bare non-crystalline InGaZnO<sub>4</sub>, O atom (in ClMoO2; bonded to Mo, and to Ga of the surface) of reacted MoO2Cl2 (split into ClMoO2 (on Ga and O) and Cl (on Zn)), adsorbed at a surface density of 0.86 × 10¹⁴ per cm² / PBEsol ΔSCF on r²SCAN+rVV10 geometries (remark: not checked against measurements; one small patch, and a learned potential made the glass; other products may be lower) / ΔE<sub>B</sub>(O 1s) relative to Mo-bonded O in MoO<sub>2</sub>Cl<sub>2</sub> gas -0.46 eV
dehydrated amorphous SiO<sub>2</sub> with strained, exposed Si sites and 1.4 free OH/nm², O atom (bonded to H and O, and to Si of the surface; donating an H bond to O) of intact adsorbed H2O2, adsorbed at a surface density of 0.69 × 10¹⁴ per cm² / PBEsol ΔSCF on r²SCAN+rVV10 geometries (remark: not checked against measurements; one small patch, and a learned potential made the glass; the surface is metastable, as it has a lower form; less sure, as electrons probably drifted into a level that the hole pulls down) / O 1s core-electron binding energy shift (ΔCEBE) from the O with bonded neighbours H and O in H<sub>2</sub>O<sub>2</sub> vapour 0.65 eV
amorphous Al2O3 on amorphous In3GaZn2O8, O atom (bonded to 3 Al at 1.74 to 1.79 Å; 2.3 Å from the defect's centre; 5.2 Å into the amorphous Al2O3 from the interface) at an O vacancy (charge 0; 4.2 Å into the amorphous Al2O3 from the interface) in a stack / r²SCAN ΔSCF on HSE06 geometries (remark: atoms' shifts narrowly missed their lab check; one small model of the interface) / O 1s core-level shift (CLS) referenced to the same atom in the defect-free cell -0.15 eV
amorphous mixed oxide of indium, gallium and zinc in the atomic proportions 2:2:1, O atom (of those within 4 Å) whose 1s level changes most at interstitial H (charge -1) / r²SCAN ΔSCF (remark: not checked against measurements; a learned potential made the glass; without the cell's charged background, about 0.2 eV higher per unit of positive charge; some sites aren't minima in HSE06; some sites include a lasting rearrangement of the glass; most sites probably have a lower form) / O 1s ⟨ΔE<sub>b</sub>⟩ over the 3 sites with bonds to 4 In (zero at the mean O binding energy of the film without defects) -0.70 eV / relative O 1s binding energy (O mean in the defect-free film set to zero), mean across the 3 sites with 1 In + 2 Ga coordination -0.20 eV / ΔE<sub>B</sub>(O 1s) relative to the O average in the defect-free film (mean of the 4 sites coordinated to 1 In, 1 Ga and 1 Zn) -0.43 eV
amorphous oxide of In and Zn in the atomic ratio 1:2, O atom (of a hydroxyl; neighbours Zn at 2.03 Å (which has 4 O), In at 2.20 Å (6 O); H at 0.985 Å; 0.99 Å from the defect) at interstitial H (charge -1; as a hydroxyl; nearest metals Zn at 2.4 Å, In at 2.4 Å, In at 2.8 Å, Zn at 3.0 Å and In at 3.0 Å) / HSE06 ΔSCF on r²SCAN geometries (remark: a learned potential made the glass; it may ionize in a larger cell; metals trap two of the electrons, and in HSE06 such forms are almost never as stable as charge +1; without the cell's charged background, about 0.2 eV higher per unit of positive charge) / O 1s chemical shift in binding energy, referenced to the average of all O sites in the defect-free film 0.55 eV
wurtzite BeO (P63mc), vacancy of Be next to interstitial H, charge -1, atom: O with 1 H at 1.00 Å and 3 Be at 1.68 Å, 1.0 Å from the defect / HSE06 ΔSCF on r²SCAN geometries (remark: such values missed their lab check) / O 1s BE shift vs. pristine crystal 0.89 eV
TaN(001)/a-Al<sub>2</sub>O<sub>3</sub>/TaN(001) (+4.8 O/nm²), O atom (bonded to 1 Al at 1.75 Å and 1 Ta at 1.86 Å with an angle of 132°; 3.4 Å from the defect's centre; 2.0 Å into the amorphous Al2O3 from the electrode's outer plane) at an O vacancy (2.0 Å into the amorphous Al2O3 from the electrode's outer plane) in a stack / LAK ΔSCF on r²SCAN geometries (remark: atoms' shifts narrowly missed their lab check; one small model of the interface; the stack has a lower, rebuilt form; a lower structure may be missing; the shift's zero is unsure by a few tenths of an eV) / ΔE<sub>B</sub>(O 1s) relative to the mean E<sub>B</sub> 3 to 5.5 Å from the metal in amorphous Al<sub>2</sub>O<sub>3</sub> without the defect -1.10 eV
amorphous ZrO2 on amorphous SiO2, O atom (bonded to 2 Si at 1.63 Å with an angle of 130°; 5.9 Å into the amorphous SiO2 from the interface) in a stack / HSE06 ΔSCF (remark: atoms' shifts narrowly missed their lab check; one small model of the interface; includes this model's interface dipole) / O 1s chemical shift from the average binding energy in the bulk-like region of the amorphous ZrO<sub>2</sub> 2.03 eV
W(110)/a-Al<sub>2</sub>O<sub>3</sub>/W(110) MIM structure with 6.2 added oxygen atoms per nm², O atom (bonded to 3 Al at 1.76 to 1.84 Å; 5.3 Å into the amorphous Al2O3 from the electrode's outer plane) in a stack / r²SCAN ΔSCF (remark: atoms' shifts narrowly missed their lab check; one small model of the interface; the stack has a lower, rebuilt form; the shift's zero is unsure by a few tenths of an eV) / O 1s core-electron binding energy shift (ΔCEBE), zeroed at the mean for amorphous Al<sub>2</sub>O<sub>3</sub> lying 3 to 5.5 Å from the metal 0.28 eV
Si(100)-(2×1), with one Cl on each dimer atom, O atom (in C2HF3O2; bonded to H and C) of reacted CF3COOH (inserted into a surface Si-Si bond), coverage 0.85 per nm² / HSE06 ΔSCF on r²SCAN+rVV10 geometries (remark: not checked against measurements; other products may be lower) / XPS chemical shift of O 1s vs. O bonded to H and C in the free CF<sub>3</sub>COOH molecule -2.63 eV
monoclinic ZrO2 (P21/c), Y on Zr's site, charge -1, atom: O with 2 Zr at 2.00 to 2.10 Å and 1 Y at 2.18 Å, 2.2 Å from the defect / PBEsol ΔSCF on r²SCAN geometries (remark: such values missed their lab check) / ΔE<sub>B</sub>(O 1s) relative to the same site in the perfect lattice -0.45 eV / ΔE<sub>B</sub>(O 1s) relative to the perfect-crystal O site average -0.67 eV
amorphous Ga2O3, O atom (neighbours Ga at 1.84 Å (which has 4 O), Ga at 1.89 Å (5 O), Ga at 2.13 Å (5 O); 2.47 Å from the defect) at an O vacancy holding one H (charge -1; as H on metal; the missing O was bonded to 3 Ga; nearest metals Ga at 1.3 Å, Ga at 1.6 Å, Ga at 2.6 Å, Ga at 3.5 Å and Ga at 3.5 Å) / r²SCAN ΔSCF (remark: not checked against measurements; a learned potential made the glass; metals trap two of the electrons, and in HSE06 such forms are almost never as stable as charge +1; without the cell's charged background, about 0.2 eV higher per unit of positive charge) / O 1s chemical shift in binding energy, referenced to the average of all O sites in the defect-free film -1.07 eV
amorphous oxide of In and Ga in the atomic ratio 3:1, O atom (neighbours In at 2.12 Å (which has 6 O), In at 2.17 Å (5 O), In at 2.26 Å (6 O), In at 2.27 Å (5 O); 2.76 Å from the defect) at an O vacancy (charge +2; the missing O was bonded to 2 In and 1 Ga; nearest metals In at 2.4 Å, In at 2.5 Å, Ga at 3.0 Å, In at 3.2 Å and Ga at 3.4 Å) / r²SCAN ΔSCF (remark: not checked against measurements; a learned potential made the glass; without the cell's charged background, about 0.2 eV higher per unit of positive charge) / O 1s chemical shift in binding energy, referenced to the average of all O sites in the defect-free film 0.26 eV
HfO<sub>2</sub> on Si(001) with an interfacial SiO<sub>2</sub> layer, O atom (bonded to 2 Si at 1.63 to 1.64 Å with an angle of 136°; 2.5 Å from the defect's centre; 0.6 Å into the amorphous SiO2 from the Si/SiO2 interface at the channel's upper face) at interstitial H (charge +1; 1.3 Å into the amorphous SiO2 from the Si/SiO2 interface at the channel's upper face) in a stack / r²SCAN ΔSCF on HSE06 geometries (remark: atoms' shifts narrowly missed their lab check; one small model of the interface; not converged with the cell's size) / O 1s core-level shift (CLS) referenced to the same atom in the defect-free cell 0.09 eV
amorphous mixed oxide of indium, gallium and zinc in the atomic proportions 1:1:2, O atom (neighbours Ga at 1.82 Å (which has 4 O), Zn at 1.93 Å (4 O), In at 2.04 Å (5 O)), pristine structure from quench run 5 / r²SCAN ΔSCF (remark: not checked against measurements; a learned potential made the glass) / O 1s chemical shift in binding energy, referenced to the average of all O sites in the defect-free film -0.44 eV
Si<sub>3</sub>N<sub>4</sub>(0001) (β phase, NH<sub>2</sub>: 6.0 nm⁻², NH: 6.0 nm⁻²), O atom (in a molecule with no bond to the surface; bonded to H and C; donating an H bond to N) of intact adsorbed acetic acid, adsorbed at a surface density of 0.67 × 10¹⁴ per cm² / HSE06 ΔSCF on r²SCAN+rVV10 geometries (remark: not checked against measurements) / XPS chemical shift of O 1s vs. O bonded to H and C in the free AcOH molecule -3.40 eV